Sc2PBi [P63/mmc] by HSE06 => density of states within about 0.2 eV of the Fermi level 0.336 states/eV per atom
Hf2PtAu, thin (001)-oriented layer, thickness ≈ 13 Å, indices referred to the ordered cell by v2-sregTM => density of states within about 0.2 eV of the Fermi level 0.676 states/eV per atom